DFT (PBEsol) predicts that the point defect $\mathrm{v_{Si}}^{0}$ (site 1 of 3) in Ti$_{13}$Si$_3$ (Pmm2, orthorhombic) (supercell size: 32 atoms) has a mean density of states in a window of roughly ±0.4 eV centred on E$_F$ of 1.080 states/eV per atom.